DFT results

When Ba₅Nb₄O₁₅(0001) deposited on Ca₂Si(100) is calculated with r2SCAN+rVV10 with HSE06 band edges, the valence offset (film less substrate) is -3.81 eV and the conduction offset (film less substrate) is -0.386 eV.
We ran r2SCAN+rVV10 with HSE06 band edges on Cu₃Sn(001)/SrBi₂Ta₂O₉(110) (remark: this method failed a lab check: a barrier's change between two metals on one substrate) and found that its electron barrier is 0.875 eV and its hole barrier is 2.86 eV.